thermal ALD of ScSi on Sc/Si-terminated ScSi(010) (axes c < a < b) from ScCp2Cl, then SiH2Cl2, doses: 10 Pa for 2 s then 100 Pa for 10 s, with 5 s purges by a mean-field microkinetic model on rev-vdW-DF2 (worse than guessing on published processes) (remark: this model missed its lab check; the model has no silicide that is richer in Si; the model has no sink for the precursor's carbon, so any that stays limits growth; saturation is unsure, as dense layers rebuild the surface; no growth of ScSi; that may be false, as this functional puts deposition too far uphill) => net Sc gain per ALD cycle at a substrate temperature of 100 °C 0.00 atoms/nm², net Sc gain per ALD cycle at a substrate temperature of 200 °C 0.00 atoms/nm², net Sc gain per ALD cycle at a substrate temperature of 300 °C 0.00 atoms/nm²